Relaxed structures from a DFT study of the aqueous equilibrium [RuO(OH)4] + C6H8O7 ⇌ [RuO2(C6H6O7)(H2O)] + 2 H2O; ligand, in any protonation state: citrate

They can include metastable forms and fragments. Learned potentials proposed many of the starting structures.

A dissolved species (6 C, 8 H, 10 O and 1 Ru atoms, triplet), relaxed in B3LYP-D4 in a continuum of water:
25
pbc="F F F"
Ru -2.034 -0.236 -0.924
O -0.22 0.158 -0.73
C 0.389 0.019 0.559
C 1.002 1.366 0.962
C 0.006 2.495 1.097
O -1.161 2.34 1.396
O 0.475 3.732 0.912
C 1.522 -1.012 0.456
C 1.073 -2.382 0.009
O 1.966 -2.983 -0.776
O 0.028 -2.907 0.346
C -0.702 -0.433 1.557
O -1.889 -0.604 1.027
O -0.469 -0.618 2.738
H 1.783 1.629 0.235
H 1.498 1.257 1.941
H 2.295 -0.63 -0.223
H 1.986 -1.133 1.449
O -2.635 -1.791 -1.31
O -1.878 0.203 -2.995
O -3.278 0.927 -0.761
H -1.595 1.118 -3.175
H -1.236 -0.372 -3.451
H 1.415 3.741 0.658
H 1.659 -3.884 -0.995

A dissolved species (6 C, 10 H, 11 O and 1 Ru atoms, triplet), relaxed in B3LYP-D4 in a continuum of water:
28
pbc="F F F"
Ru -1.941 -1.303 0.061
O -0.906 0.315 0.29
C 0.495 0.174 0.421
C 1.211 1.311 -0.318
C 1.148 1.281 -1.821
O 0.468 0.523 -2.496
O 1.946 2.19 -2.369
C 0.807 0.246 1.945
C 2.244 0.354 2.431
O 3.203 -0.324 1.815
O 2.519 1.02 3.416
C 0.881 -1.223 -0.103
O -0.107 -2.026 -0.344
O 2.059 -1.566 -0.224
H 2.276 1.352 -0.045
H 0.774 2.265 0.019
H 0.274 1.122 2.336
H 0.376 -0.643 2.435
O -1.994 -1.898 1.665
O -2.052 -0.255 -1.968
O -2.696 -2.54 -0.894
O -3.722 -0.227 0.416
H 1.87 2.158 -3.342
H 2.885 -0.82 1.008
H -1.141 0.052 -2.2
H -2.321 -0.863 -2.675
H -4.175 0.037 -0.406
H -4.38 -0.714 0.946

A dissolved species (6 C, 10 H, 11 O and 1 Ru atoms, triplet), relaxed in B3LYP-D4 in a continuum of water:
28
pbc="F F F"
Ru -1.316 0.37 -2.245
O 0.008 -0.492 -0.683
C 0.293 0.301 0.472
C 0.236 -0.571 1.727
C -1.1 -1.217 1.993
O -2.124 -1.039 1.351
O -1.061 -2.012 3.055
C 1.671 0.984 0.327
C 2.771 0.031 -0.086
O 4.004 0.29 0.317
O 2.57 -0.932 -0.815
C -0.768 1.419 0.505
O -1.448 1.56 -0.588
O -0.902 2.133 1.49
H 0.492 0.033 2.611
H 0.994 -1.367 1.667
H 1.622 1.738 -0.477
H 1.926 1.506 1.257
O -0.91 -1.072 -3.074
O -2.908 -0.675 -1.214
O -2.443 1.226 -3.201
O 0.158 1.441 -2.909
H 0.861 -0.895 -0.998
H -1.942 -2.404 3.212
H 4.048 1.063 0.91
H -3.09 -1.547 -1.606
H -2.63 -0.845 -0.277
H 0.99 0.973 -2.724

A dissolved species (6 C, 8 H, 10 O and 1 Ru atoms, triplet), relaxed in B3LYP-D4 in a continuum of water:
25
pbc="F F F"
Ru -2.146 -0.657 -0.74
O -0.422 0.028 -0.559
C 0.312 -0.264 0.633
C 0.937 1.03 1.147
C -0.081 2.077 1.525
O -1.255 1.851 1.752
O 0.455 3.294 1.613
C 1.369 -1.349 0.31
C 2.231 -0.969 -0.872
O 1.819 -1.524 -2.013
O 3.199 -0.233 -0.808
C -0.664 -0.885 1.655
O -1.83 -1.211 1.15
O -0.353 -1.111 2.81
H 1.627 1.444 0.399
H 1.537 0.814 2.047
H 2.017 -1.48 1.187
H 0.851 -2.292 0.094
O -2.474 -2.242 -1.292
O -2.182 0.049 -2.736
O -3.564 0.235 -0.384
H -2.102 1.019 -2.8
H -1.456 -0.318 -3.274
H -0.225 3.934 1.901
H 2.398 -1.24 -2.746

A dissolved species (6 C, 8 H, 10 O and 1 Ru atoms, singlet), relaxed in B3LYP-D4 in a continuum of water:
25
pbc="F F F"
Ru 0.966 0.776 -1.875
O -0.016 0.852 -0.262
C -0.384 -0.375 0.364
C 0.077 -0.322 1.827
C 1.559 -0.089 1.991
O 2.408 -0.477 1.211
O 1.849 0.569 3.113
C -1.913 -0.518 0.345
C -2.517 -0.655 -1.034
O -3.78 -0.25 -1.179
O -1.934 -1.145 -1.98
C 0.304 -1.521 -0.395
O 1.062 -1.114 -1.407
O 0.205 -2.692 -0.099
H -0.485 0.46 2.354
H -0.16 -1.282 2.317
H -2.349 0.339 0.877
H -2.194 -1.425 0.907
O 0.02 0.973 -3.189
O 1.612 2.452 -1.331
O 2.754 0.484 -2.376
H 2.818 0.652 3.206
H -4.143 0.138 -0.362
H 1.006 2.835 -0.667
H 3.237 1.333 -2.357

A dissolved species (6 C, 10 H, 11 O and 1 Ru atoms, singlet), relaxed in B3LYP-D4 in a continuum of water:
28
pbc="F F F"
Ru 1.966 0.514 0.82
O 0.069 0.652 0.913
C -0.679 0.105 -0.166
C -1.755 -0.818 0.461
C -2.927 -1.278 -0.393
O -4.066 -1.276 0.042
O -2.69 -1.742 -1.613
C -1.354 1.264 -0.936
C -0.409 2.328 -1.442
O 0.482 1.847 -2.31
O -0.454 3.498 -1.114
C 0.281 -0.707 -1.054
O 1.545 -0.651 -0.713
O -0.102 -1.389 -1.994
H -1.264 -1.725 0.848
H -2.174 -0.275 1.317
H -1.891 0.852 -1.804
H -2.081 1.737 -0.264
O 2.502 1.899 0.145
O 1.946 0.831 2.669
O 3.523 -0.51 1.151
O 1.139 -1.741 1.775
H -1.728 -1.672 -1.869
H 1.093 2.554 -2.594
H 2.767 0.481 3.067
H 3.738 -1.059 0.373
H 0.592 -1.55 2.554
H 1.933 -2.17 2.131

A dissolved species (6 C, 8 H, 10 O and 1 Ru atoms, singlet), relaxed in B3LYP-D4 in a continuum of water:
25
pbc="F F F"
Ru -0.37 -1.998 0.993
O -0.832 -0.349 0.196
C 0.212 0.456 -0.344
C 0.091 1.871 0.239
C 0.224 1.951 1.742
O 0.623 1.047 2.447
O -0.104 3.121 2.299
C 0.043 0.549 -1.869
C 0.181 -0.767 -2.593
O -0.567 -0.825 -3.693
O 0.919 -1.668 -2.242
C 1.556 -0.185 0.04
O 1.433 -1.294 0.759
O 2.638 0.278 -0.247
H -0.878 2.298 -0.064
H 0.871 2.515 -0.2
H 0.82 1.219 -2.273
H -0.929 1.006 -2.093
O -0.593 -3.264 -0.012
O 0.328 -2.564 2.642
O -1.94 -1.733 1.987
H -0.41 3.773 1.644
H -0.403 -1.667 -4.161
H -0.405 -2.685 3.277
H -2.51 -1.088 1.525

A dissolved species (6 C, 8 H, 10 O and 1 Ru atoms, singlet), relaxed in B3LYP-D4 in a continuum of water:
25
pbc="F F F"
Ru 1.54 0.56 -1.813
O 0.343 0.721 -0.362
C -0.063 -0.462 0.317
C 0.465 -0.4 1.774
C 0.027 0.85 2.503
O 0.634 1.903 2.476
O -1.107 0.685 3.188
C -1.587 -0.578 0.251
C -2.116 -0.799 -1.143
O -3.419 -0.54 -1.237
O -1.448 -1.198 -2.078
C 0.636 -1.659 -0.345
O 1.58 -1.297 -1.207
O 0.431 -2.819 -0.064
H 0.118 -1.292 2.31
H 1.563 -0.395 1.74
H -2.053 0.319 0.68
H -1.914 -1.433 0.866
O 0.795 0.63 -3.263
O 2.065 2.292 -1.317
O 3.386 0.283 -2.009
H -1.353 1.523 3.627
H -3.734 -0.742 -2.139
H 1.365 2.702 -0.773
H 3.845 1.146 -1.981

A dissolved species with 12 outer waters (6 C, 32 H, 22 O and 1 Ru atoms, singlet), relaxed in B3LYP-D4 in a continuum of water:
61
pbc="F F F"
Ru -0.821 -1.092 -1.754
O -1.689 -0.616 -0.145
C -2.377 -1.626 0.589
C -1.803 -1.622 2.018
C -0.293 -1.722 1.978
O 0.277 -2.653 1.418
O 0.337 -0.729 2.566
C -3.876 -1.292 0.618
C -4.52 -1.303 -0.76
O -5.146 -0.217 -1.161
O -4.485 -2.296 -1.474
C -2.118 -2.98 -0.092
O -1.358 -2.888 -1.171
O -2.537 -4.043 0.316
H -2.115 -0.701 2.526
H -2.201 -2.485 2.572
H -4.001 -0.322 1.114
H -4.391 -2.055 1.223
O -1.67 -0.703 -3.097
O 0.302 0.354 -1.345
O 0.759 -1.992 -2.154
H 1.362 -0.774 2.462
H -4.996 0.606 -0.58
H -0.157 1.055 -0.788
H 1.588 -1.429 -2.138
O -4.692 2.034 0.002
H -3.924 2.267 -0.588
H -4.327 2.001 0.899
O 3.249 -0.974 -2.075
H 3.384 -0.466 -2.912
H 3.281 -0.29 -1.371
O -0.521 2.506 -0.042
H -0.599 2.343 0.932
H 0.318 2.999 -0.188
O -2.656 2.485 -1.717
H -1.861 2.539 -1.133
H -2.551 1.648 -2.197
O 3.374 0.638 -4.307
H 2.709 1.278 -3.947
H 4.197 1.143 -4.387
O 2.874 -0.681 2.209
H 3.095 -1.467 1.651
H 3.471 -0.69 2.999
O -0.704 1.918 2.606
H -0.396 0.99 2.659
H -1.621 1.894 2.921
O 1.385 2.169 -3.199
H 1.689 2.766 -2.484
H 0.952 1.444 -2.702
O 2.751 0.901 -0.064
H 1.866 0.617 -0.373
H 2.857 0.48 0.819
O 1.999 3.44 -0.728
H 2.516 4.202 -0.427
H 2.444 2.638 -0.362
O 2.913 -2.756 0.432
H 2.976 -2.352 -0.451
H 1.955 -2.769 0.644
O 4.52 -0.685 4.391
H 4.96 0.169 4.528
H 4.045 -0.851 5.221

A dissolved species with 12 outer waters (6 C, 32 H, 22 O and 1 Ru atoms, singlet), relaxed in B3LYP-D4 in a continuum of water:
61
pbc="F F F"
Ru 0.23 -0.646 -1.589
O -0.718 -0.601 0.05
C -1.106 -1.834 0.645
C -0.527 -1.888 2.078
C 0.974 -1.695 2.081
O 1.749 -2.588 1.751
O 1.357 -0.494 2.436
C -2.635 -1.892 0.726
C -3.322 -1.863 -0.622
O -4.486 -1.265 -0.705
O -2.837 -2.417 -1.605
C -0.529 -2.98 -0.2
O 0.27 -2.562 -1.17
O -0.72 -4.158 0.018
H -1.012 -1.103 2.671
H -0.763 -2.87 2.512
H -2.982 -1.069 1.363
H -2.933 -2.833 1.216
O -0.712 -0.425 -2.903
O 0.859 1.031 -1.039
O 1.997 -0.988 -2.098
H 2.381 -0.29 2.357
H -4.72 -0.663 0.09
H 0.198 1.491 -0.44
H 2.609 -0.188 -2.123
O 3.979 0.779 -2.246
H 3.656 1.689 -2.064
H 4.456 0.49 -1.435
O -0.791 2.525 0.449
H -0.553 3.445 0.259
H -0.51 2.37 1.388
O 3.731 0.329 2.319
H 4.242 0.102 1.503
H 3.497 1.287 2.241
O -3.643 -1.049 -3.899
H -4.581 -1.22 -4.075
H -3.417 -1.635 -3.141
O 0.201 1.968 2.893
H -0.262 2.097 3.734
H 0.447 1.019 2.852
O 5.053 -0.391 0.035
H 5.998 -0.588 0.117
H 4.6 -1.266 -0.119
O -3.208 1.495 -2.895
H -2.271 1.643 -3.096
H -3.389 0.585 -3.235
O 3.552 -2.585 -0.398
H 2.967 -2.161 -1.062
H 2.994 -2.62 0.406
O -3.474 2.216 -0.231
H -2.541 2.3 0.07
H -3.409 1.907 -1.166
O 2.521 3.11 -1.829
H 1.872 2.428 -1.549
H 2.704 3.625 -1.029
O -5.074 0.505 1.044
H -4.777 0.361 1.955
H -4.455 1.192 0.66
O 2.752 2.908 2.229
H 1.829 2.687 2.49
H 2.679 3.243 1.322

A dissolved species with 12 outer waters (6 C, 32 H, 22 O and 1 Ru atoms, triplet), relaxed in B3LYP-D4 in a continuum of water:
61
pbc="F F F"
Ru -2.134 -0.15 0.518
O -0.396 0.376 0.023
C 0.668 0.265 0.976
C 1.23 1.677 1.264
C 0.116 2.688 1.431
O -0.624 2.671 2.408
O -0.066 3.575 0.474
C 1.791 -0.592 0.39
C 1.405 -2.016 0.089
O 2.362 -2.698 -0.508
O 0.313 -2.495 0.37
C 0.093 -0.372 2.261
O -1.193 -0.562 2.256
O 0.81 -0.661 3.212
H 1.896 1.963 0.444
H 1.817 1.643 2.193
H 2.154 -0.125 -0.537
H 2.643 -0.605 1.087
O -2.767 -1.727 0.337
O -2.776 0.394 -1.353
O -3.256 0.91 1.251
H -2.612 1.387 -1.456
H -2.266 -0.122 -2.075
H 0.608 3.518 -0.297
H 2.117 -3.696 -0.579
O -2.371 2.976 -1.377
H -1.607 3.142 -0.795
H -3.145 3.387 -0.902
O -1.082 -3.424 -1.894
H -0.593 -3.235 -1.066
H -0.506 -4.025 -2.39
O -4.372 3.983 0.1
H -4.644 4.886 -0.123
H -3.907 4.057 0.974
O 1.785 -5.201 -0.513
H 2.569 -5.748 -0.674
H 1.577 -5.308 0.456
O -3.029 4.062 2.482
H -2.152 3.616 2.428
H -2.835 4.963 2.782
O 1.163 -5.22 2.109
H 1.61 -4.432 2.517
H 1.445 -5.977 2.645
O 1.546 3.445 -1.528
H 1.271 2.605 -1.983
H 1.341 4.157 -2.154
O 0.523 1.131 -2.558
H 0.119 0.898 -1.697
H -0.178 1.61 -3.062
O 2.435 -3.057 3.184
H 3.207 -2.882 2.597
H 1.907 -2.236 3.166
O -1.424 2.55 -3.913
H -1.854 2.87 -3.088
H -1.066 3.343 -4.338
O 4.549 -2.645 1.406
H 4.009 -2.696 0.595
H 5.144 -3.409 1.361
O -1.471 -0.997 -3.1
H -1.296 -1.882 -2.687
H -0.605 -0.551 -3.136

A dissolved species with 12 outer waters (6 C, 32 H, 22 O and 1 Ru atoms, triplet), relaxed in B3LYP-D4 in a continuum of water:
61
pbc="F F F"
Ru -2.103 -0.477 0.568
O -0.234 -0.435 0.587
C 0.468 -0.718 1.805
C 1.363 0.481 2.143
C 0.605 1.785 2.26
O -0.426 1.87 2.918
O 1.108 2.838 1.656
C 1.364 -1.949 1.584
C 0.594 -3.135 1.048
O 1.044 -3.575 -0.115
O -0.358 -3.63 1.632
C -0.577 -0.985 2.91
O -1.815 -0.936 2.513
O -0.257 -1.238 4.065
H 2.151 0.55 1.385
H 1.85 0.297 3.114
H 2.171 -1.678 0.893
H 1.812 -2.233 2.548
O -3.026 -1.89 0.258
O -2.09 0.025 -1.418
O -3.076 0.881 0.926
H -1.659 0.93 -1.579
H -1.614 -0.643 -2.026
H 1.91 2.65 1.034
H 0.467 -4.341 -0.491
O -0.463 -5.392 -1.132
H -0.07 -5.804 -1.917
H -1.212 -4.826 -1.472
O -0.92 2.296 -1.849
H -1.2 3.028 -1.221
H -1.129 2.622 -2.737
O -1.691 4.279 -0.26
H -2.049 4.01 0.62
H -0.902 4.815 -0.019
O 1.661 1.201 -1.925
H 1.604 0.223 -1.875
H 0.74 1.54 -1.865
O 0.534 5.544 0.857
H 0.774 4.687 1.261
H 1.293 5.776 0.301
O -0.92 -1.63 -3.004
H -0.983 -1.292 -3.931
H 0.04 -1.644 -2.765
O -1.206 -0.626 -5.527
H -0.953 -1.233 -6.241
H -0.658 0.161 -5.672
O -2.388 -3.699 -1.953
H -1.867 -3.001 -2.417
H -2.711 -3.246 -1.153
O 2.286 -1.432 5.226
H 2.955 -1.315 4.536
H 1.43 -1.351 4.751
O 2.985 2.524 -0.029
H 2.556 1.975 -0.747
H 3.747 2.008 0.278
O 1.639 -1.619 -2.075
H 1.56 -2.299 -1.373
H 2.347 -1.929 -2.66
O -2.457 3.658 2.331
H -2.335 4.473 2.841
H -1.708 3.078 2.598
